Ti2NbMoSe8 [P1, no. 1]
functional: r2SCAN+D3(BJ)
electronic density of states near the Fermi level (within about 0.4 eV): 0.454 states/eV per atom